DFT results

monoclinic LaIO4 (space group Pc)
functional: r2SCAN+D4
mean atomic volume: 15.4 Å^3/atom

monoclinic RbHClF (space group Cm)
functional: r2SCAN meta-GGA
remark: without LO-TO splitting
maximum zone-center phonon frequency (no LO-TO splitting): 2626 cm-1